First-principles data

Compound  Space group  Case  Theory  Remark  Defect formation energy [eV]
Pt2AuCu5  I4/mmm  neutral Pt vacancy, 32-site supercell, all Δμ = 0 relative to the elemental phases  r2SCAN+SOC  -  1.59
TaNbWCo9  Amm2  neutral W-on-Co antisite (next to 8 Co, 2 Nb, 1 Ta and 1 W), 24-atom cell, from the pure elements  PBEsol  -  1.46
Ca3CrN3  Cmcm  neutral N vacancy (site 2 of 2), 28-atom cell, from the pure elements  r2SCAN+rVV10  doubtful: it includes the strain energy of another functional's geometry  3.76
LaGa2Ge2  P-3m1  neutral Ge self-interstitial, 30-site supercell, all Δμ = 0 relative to the elemental phases  PBEsol  -  0.53